Crystal & Space group & Case & Theory & Calculated direct band gap [eV] \\
\hline
Sn$_5$STe$_4$ & #44 & +1.5% biaxial strain parallel to (100) & HSE06 & 0.499 \\